Calculated properties

1. nickel disilicide [Fm-3m], Ge_Si, rich limits set by the pure elements or spontaneous vacancies, ignoring other compounds: r2SCAN meta-GGA (remark: not checked against measurements) solution energy (Ni-rich, Ge from bulk Ge) 0.37 eV, solution energy (Si-rich, Ge from bulk Ge) 0.54 eV
2. amorphous In-Ga oxide (In:Ga = 1:2), O atom (neighbours Ga at 1.81 Å (which has 4 O), Ga at 1.83 Å (4 O), Ga at 2.04 Å (4 O); 2.42 Å from the defect) at an O vacancy holding two H (charge 0; as two H on metals; the missing O was bonded to 1 In and 2 Ga; nearest metals Ga at 2.0 Å, Ga at 2.2 Å, In at 2.3 Å, Ga at 2.8 Å and Ga at 3.5 Å): LAK on r2SCAN geometries (remark: such values missed their lab check; a learned potential made the glass) quadrupole coupling C_Q of ¹⁷O 5.61 MHz, field-gradient asymmetry η 0.64
3. amorphous phase of In-Ga-Zn-O with 10:1:1 cation stoichiometry, O atom (bonded to 4 In; 3.03 Å from the defect) at interstitial H (charge +1; as a hydroxyl; nearest metals In at 2.6 Å, In at 2.6 Å, Zn at 2.7 Å, In at 2.8 Å and In at 3.3 Å): HSE06 on r2SCAN geometries (remark: such values missed their lab check; a learned potential made the glass) quadrupole coupling C_Q of ¹⁷O 2.07 MHz
4. a-GaZnO (Ga:Zn = 1:1), Ga atom (bonded to 4 O; 3.82 Å from the defect) at interstitial H (charge -1; as a hydroxyl; nearest metals Zn at 2.4 Å, Ga at 2.5 Å, Ga at 2.6 Å, Zn at 2.7 Å and Ga at 3.0 Å): HSE06 on r2SCAN geometries (remark: such values missed their lab check; a learned potential made the glass; metals trap two of the electrons; includes a lasting rearrangement of the glass) quadrupole coupling C_Q of ⁷¹Ga 14.3 MHz